Computed values

Al2WO6 (space group P-31m); r2SCAN meta-GGA; total magnetic moment per atom: 0.0 μB per atom